Calculated properties

Ba₃Zr₂O₆ (#139) was studied in rSCAN (remark: doubtful: the average over energy may be far from the value at the Fermi level itself, and can even change the other way), where its DOS near EF (about ±0.4 eV) equals 0.188 states/eV per atom.
Molybdenum-site tungsten (site 2 of 4) in Mo₂Ru₃Co₂ (#156) (8.33% W doping) was studied in PBEsol, where its DOS near EF (about ±0.4 eV) equals 1.060 states/eV per atom, its spin polarisation of the electronic states near the Fermi level equals -7.30 %, its total spin moment per cell equals 12.29 Bohr magnetons and its maximum atom-resolved spin moment equals 1.563 Bohr magnetons.
Within PBEsol, a neutral Mg-on-Sr antisite (14-fold site) in Sr3Mg4Au4 (Immm) (33-atom cell) is found to have a DOS near EF (about ±0.4 eV) of 0.471 states/eV per atom.
The neutral germanium vacancy (next to 2 Ge and 2 Si) in Sn₅Ge₄Si₃ (#8) (36-atom host supercell) was studied in optB88-vdW, where its DOS near EF (about ±0.4 eV) equals 0.184 states/eV per atom.
Within MS0, Sc substituting for Nb in TiTaNb2Co8 (P-4m2) (1 in 4) is found to have a DOS near EF (about ±0.4 eV) of 0.801 states/eV per atom, a spin polarisation of the electronic states near the Fermi level of 26.82 % and a maximum atom-resolved spin moment of 1.107 Bohr magnetons.
Within BEEF-vdW, Ru2B3 (P63/mmc) is found to have a DOS near EF (about ±0.4 eV) of 0.210 states/eV per atom.
TiRuIrSn (#119) was studied in r²SCAN-L, where its DOS near EF (about ±0.4 eV) equals 0.359 states/eV per atom.
Within PBEsol+D3(BJ), sulfur-site selenium (site 3 of 3) in Ag₂GaS₃ (#9) (1 of 24 replaced) is found to have a DOS near EF (about ±0.4 eV) of 0.519 states/eV per atom.
Within BEEF-vdW, a neutral palladium antisite on the magnesium site in MgPd₄Sb (#12) (36-atom host supercell) is found to have a DOS near EF (about ±0.4 eV) of 0.411 states/eV per atom.
Within HSE06, a neutral Se vacancy in K2Sc2Bi2Se (I4/mmm) (35-atom cell) is found to have a DOS near EF (about ±0.4 eV) of 0.200 states/eV per atom.
Ca₈PtIn₂ (#2) was studied in vdW-DF-cx, where its DOS near EF (about ±0.4 eV) equals 0.739 states/eV per atom.
Within vdW-DF2, the neutral strontium vacancy in Sr₂IrInO₆ (#12) (30-atom host supercell) is found to have a DOS near EF (about ±0.4 eV) of 0.509 states/eV per atom, a spin polarisation of the electronic states near the Fermi level of -17.46 %, a total spin moment per cell of 4.975 Bohr magnetons and a maximum atom-resolved spin moment of 1.145 Bohr magnetons.
Within HSE06+D3(BJ), sulfur-site tin in 2H-tantalum disulfide (6.25% Sn doping) (remark: doubtful: the average over energy may be far from the value at the Fermi level itself, and can even change the other way) is found to have a DOS near EF (about ±0.4 eV) of 0.318 states/eV per atom.
Aluminum-site nickel (site 2 of 2) in LaIrAl₂ (#160) (1 of 16 replaced) was studied in r2SCAN, where its DOS near EF (about ±0.4 eV) equals 0.609 states/eV per atom.
Within HISS, the neutral nitrogen vacancy in Sr₂N₂Cl (#15) (30-atom host supercell) is found to have a DOS near EF (about ±0.4 eV) of 0.119 states/eV per atom.
Within HISS, the neutral antimony vacancy (next to 3 B) in InB₄Sb₅ (#8) (30-atom host supercell) is found to have a DOS near EF (about ±0.4 eV) of 0.120 states/eV per atom.